DFT results

| Compound | Space group | Case | Method | Remark | E_surf [J/m^2] |
|---|---|---|---|---|---|
| Mg8ScPt6 | R-3 | (10-11) surface, 12.3 Å film | r²SCAN | - | 1.28 |
| Ga3GeLa3 | Imm2, #44 | (010)-oriented surface, 11.1 Å film | SevenNet-0 (machine-learned potential) | - | 0.85 |
| GaMnNiPd | I-4m2, #119 | (100)-oriented surface, 3.8 Å film | PET-OMat-S (machine-learned potential) | - | 1.45 |
| S3Se2Zn5 | Imm2, #44 | (010)-oriented surface, 9.7 Å film | LDA | doubtful: it includes the strain energy of another functional's geometry | 0.73 |
| AgPtY | Cmcm, #63 | (010)-oriented surface, 14.3 Å film | BEEF-vdW | doubtful: it includes the strain energy of another functional's geometry | 1.51 |
| Cd3HgS2Te2 | P3m1, #156 | (11-20)-oriented surface, 4.4 Å film | AM05 | doubtful: it includes the strain energy of another functional's geometry | 0.16 |
| Au2In | Cmc2_1, #36 | (100)-oriented surface, 4.4 Å film | r²SCAN | doubtful: it includes the strain energy of another functional's geometry | 0.67 |
| SbSc3Se2 | C2/c, #15 | (010)-oriented surface, 11.7 Å film | PBEsol | - | 0.94 |
| Cu4Si2Y3 | C2/m, #12 | (001)-oriented surface, 7.7 Å film | LDA | - | 1.41 |
| Pd3Pt4 | Immm, #71 | (010)-oriented surface, 7.8 Å film | r²SCAN | - | 1.89 |
| K2NbO4Rb | I-42m, #121 | (100)-oriented surface, 14.8 Å film | PBEsol | - | 0.41 |
| C54 TiSi2 | Fddd | (110) surface, 8.2 Å film | PBEsol | - | 2.47 |
| Ge2Pt3SiTi3 | Imm2, #44 | (100)-oriented surface, 6.2 Å film | r²SCAN | - | 2.18 |
| Ir3Zn | P-6m2, #187 | (11-20)-oriented surface, 5.4 Å film | MACE-MPA-0 (machine-learned potential) | - | 2.31 |
| CoFe2 | P-3m1, #164 | (11-20)-oriented surface, 7.9 Å film | HSE06 | doubtful: it includes the strain energy of another functional's geometry | 2.35 |
| MgRh2 | P63/mmc | (10-10) surface, 4.4 Å film | r²SCAN | - | 1.78 |
| Ga6ScY2 | P6/mmm, #191 | (10-10)-oriented surface, 12.7 Å film | MACE-MPA-0 (machine-learned potential) | - | 1.16 |
| CaGa5Sc4 | P4/mmm, #123 | (110)-oriented surface, 9.5 Å film | r²SCAN | - | 1.07 |
| Co4Fe | R-3m, #166 | (0001)-oriented surface, 8.0 Å film | PBEsol | - | 2.90 |
| IS2SbSr | P2_1/m, #11 | (010)-oriented surface, 15.7 Å film | SevenNet-0 (machine-learned potential) | - | 0.12 |
| PbYbZn | P6_3mc, #186 | (10-10)-oriented surface, 8.1 Å film | HSE06 | doubtful: it includes the strain energy of another functional's geometry | 1.00 |
| laurionite-type BaClHO | - | (010)-oriented surface, 11.9 Å film | vdW-DF-cx | doubtful: it includes the strain energy of another functional's geometry | 0.46 |
| Ti2NbRh3 | P4/mmm | (110) surface, 6.2 Å film | r2SCAN+SOC | doubtful: it includes the strain energy of another functional's geometry | 2.12 |
| Mg2CuNiGe2 | Ibam | (010) surface, 18.5 Å film | PBEsol | - | 0.92 |
| Ga3TaV4 | Immm, #71 | (100)-oriented surface, 8.5 Å film | PBEsol | - | 2.25 |
| CaF2Sr | R-3m, #166 | (11-20)-oriented surface, 12.3 Å film | SOGGA | doubtful: it includes the strain energy of another functional's geometry | 0.49 |
| NiPd2Te6 | P-31m, #162 | (10-10)-oriented surface, 17.9 Å film | PBEsol | - | 0.70 |
| CuInSc | P6_3/mmc, #194 | (11-20)-oriented surface, 4.5 Å film | HISS | doubtful: it includes the strain energy of another functional's geometry | 1.32 |
| BaLaNO | R3m, #160 | (11-20)-oriented surface, 9.4 Å film | vdW-DF | doubtful: it includes the strain energy of another functional's geometry | 1.18 |
| Au3Nb2 | I4/mmm, #139 | (110)-oriented surface, 6.1 Å film | HSE06 | doubtful: it includes the strain energy of another functional's geometry | 1.74 |
| RbKSb2S4 | C2 | (100) surface, 11.4 Å film | r²SCAN | - | 0.26 |
| Cd6SSe4Te | C2, #5 | (100)-oriented surface, 19.4 Å film | LDA | doubtful: it includes the strain energy of another functional's geometry | 0.41 |